compound & space group & theory & remark & formation energy referenced to the Imm2 phases of Sc$_3$InGaN$_5$ and Lu$_3$InGaN$_5$ [meV/atom] \\
\hline
Lu$_2$ScInGaN$_5$ & Imm2, No. 44 & SevenNet-0+D3(BJ) (machine-learned potential) & doubtful: the cell and its end members may not have kept one structure & 4.737 \\